We ran RPBE//r²SCAN+rVV10 on the etch step (*Si)2SiF2 + H(g) → (*Si)SiHF2 + *Si• (H• breaking the Si-Si back bond; once the site has reacted with 1 F2) on Si(111) covered by 1 ML F (one per top Si atom) (1.15 nm² surface cell) (remark: not checked against measurements; an adsorbed atom starts beneath the surface) and found that its ΔE from the separated reactants to the product is -1.47 eV. When the reaction O-H* + MoO2Cl2 → O-MoOCl2(OH)* on hydroxylated monoclinic ZrO2(-111), with 4.5 bridging OH per nm² (1.33 nm² cell) is calculated with HSE06-D3(BJ)//r²SCAN+rVV10 (remark: not checked against measurements), the ΔE_rxn (separated reactants → adsorbed products) is -2.82 eV. We ran optB88-vdW//rev-vdW-DF2 on the reaction CH2CC* → CHCC* + H* on Ru(10-15) (remark: not checked against measurements) and found that its reaction energy with each species adsorbed separately is 0.21 eV. When the reaction O-H* + MoCl5 → O-MoCl4* + HCl at a full inhibitor layer of butanoic acid (bound by nPrCOOH + OH* → C4H7O2* + H2O; 3.4 per nm²) on non-crystalline SiO₂ with 4.1 surface OH groups per square nanometer (1.45 nm² supercell) is calculated with optB88-vdW//r²SCAN+rVV10 (remark: not checked against measurements; one patch of a glass that a learned potential made; the slab has a lower form), the ΔE_rxn (separated reactants → adsorbed products) is 0.93 eV. When the reaction Mo(CO)6 → Mo(CO)5* + CO on hydrogen-passivated Si₀.₅Ge₀.₅(100)-(2×1) surface with a single H on every dimer atom (1.22 nm² supercell) is calculated with r²SCAN+rVV10 (remark: not checked against measurements; one random arrangement of the alloy), the ΔE_rxn (separated reactants → adsorbed products) is 0.30 eV, the net reaction energy with reactants and products at infinite separation is 0.50 eV and the desorption energy E_des of the gas-phase product is 0.20 eV. We ran r²SCAN+rVV10 on the reaction Hf(NMe2)4 → C8H23HfN4* + H* (by C-H scission; Hf(NMe2)4 = tetrakis(dimethylamido)hafnium) at a full inhibitor layer of 3-hexyne (bound by hexyne → C6H9* + ½ H2; 3.0 per nm²) on Pt(111) (clean surface) (1.67 nm² supercell) (remark: not checked against measurements; a product has no bond to the surface, and might desorb) and found that its ΔE_rxn (separated reactants → adsorbed products) is 0.27 eV. When Al(CH₃)Cl_ad → Al(CH₃)_ad + Cl_ad on Al-terminated γ-TiAl (110) is calculated with optB88-vdW//rev-vdW-DF2 (remark: this method puts whole depositions too far uphill), the reaction energy with each species adsorbed separately is 0.14 eV. When the dissociation of Ta(CH₃)₃Cl₂* into Ta(CH₂)(CH₃)₂Cl₂* and H* on N-terminated ε-TaN(101̄1) is calculated with RPBE//rev-vdW-DF2 (remark: this method puts whole depositions too far uphill), the reaction energy with each species adsorbed separately is -0.98 eV. We ran RPBE//rev-vdW-DF2 on the surface step SiI₂OC(CH₃)(CHC(CH₃)(O))* → acac* + SiI₂* on the Ni/Si-terminated NiSi(111) surface (acac: acetylacetonate) (remark: not checked against measurements; the surface itself rearranges; a bond is so stretched that an adsorbate may be little more than its pieces) and found that its reaction energy with each species adsorbed separately is -0.32 eV. We ran r²SCAN+rVV10 on the reaction Mo(CO)5* + H2 → Mo(CO)4(H2)* + CO on amorphous MoO3 with 4.1 OH per nm² (a model of molybdenum's native oxide), carrying the product of Mo(CO)6 → Mo(CO)5* + CO (1.46 nm² supercell) (remark: not checked against measurements; its electronic state is in doubt; one patch of a glass that a learned potential made; the precursor's own reaction is doubtful) and found that its net reaction energy with reactants and products at infinite separation is 0.90 eV. When COOH(a) → CO(a) + OH(a) at the Si-terminated NbSi₂(101̄2) surface is calculated with rev-vdW-DF2 (remark: not checked against measurements), the reaction energy with each species adsorbed separately is -1.13 eV. When the elementary step *C₂H₅ → *CH₃CH + *H on tetragonal-phase MoSi₂(110) with mixed Mo/Si termination is calculated with optB88-vdW//rev-vdW-DF2 (remark: not checked against measurements), the reaction energy with each species adsorbed separately is 0.03 eV.